DFT results

MnFe2Ge3 [Cmmm] by GGA-PBEsol => net magnetization 0.76 Bohr magnetons per atom
TiCo2Pt [P4/mmm], -2.25% biaxial strain in the (001) plane by mBEEF (remark: doubtful) => net magnetization 0.48 Bohr magnetons per atom
MnNiO2 [Cmmm], P = 4 GPa by GGA-PBEsol => net magnetization 1.09 Bohr magnetons per atom
Sr2FeO2F2 [I4/mmm], -2.4% axial strain in the [110] direction by TM => net magnetization 0.49 Bohr magnetons per atom
BaTiMnAs2O [Pmmm] by WC => net magnetization 0.51 Bohr magnetons per atom
Mn3Ga [Fm-3m] by GGA-PBEsol (remark: not the ground state) => net magnetization 0.73 Bohr magnetons per atom; vs experiment: Mn3Ga (cubic D0_3, Fm-3m): saturation moment per atom = 0.133 μB (film, 300 K, on V-buffered MgO, possible atomic disorder)
CoWF6 [R-3] by r²SCAN => net magnetization 0.12 Bohr magnetons per atom
CaNi4O8 [R-3m], -1.5% axial strain in the [0001] direction by HSE => net magnetization 0.15 Bohr magnetons per atom
CoAu2CuSn2 [Immm], uniaxially strained by +1.5% along [100], zero transverse strain by GGA-PBEsol (remark: not the ground state) => net magnetization 0.15 Bohr magnetons per atom
MnCdCl2 [C2/m] by WC => net magnetization 0.00 Bohr magnetons per atom
Cu3AlNi2 [P3m1] by DFT-LDA (remark: doubtful) => net magnetization 0.03 Bohr magnetons per atom
RuNO2F6 [Cmmm], P = 6 GPa by optB88-vdW => net magnetization 0.30 Bohr magnetons per atom
TiAu2 [I4/mmm], +2.4% biaxial strain parallel to (100) by r2SCAN+D3(BJ) => net magnetization 0.20 Bohr magnetons per atom
CrAlSe3 [Cmc2_1] by r²SCAN => net magnetization 0.60 Bohr magnetons per atom
FeCl4 [Cmmm] by HSE => net magnetization 0.00 Bohr magnetons per atom
AgCo2BO4 [I-42m] by TASK (remark: not the ground state) => net magnetization 0.75 Bohr magnetons per atom